DFT results

| crystal | symmetry | functional | volume [Å^3/atom] |
|---|---|---|---|
| Cu2GaInO4 | P-3m1 | DFT (PBE) | 12.8 |